When GaAs (phase not stated) is measured, the band gap is 1.42 eV (298 K, direct, intrinsic). DFT (LDA) predicts that WZ GaAs has a computed VBM–CBM gap of 0.4 eV.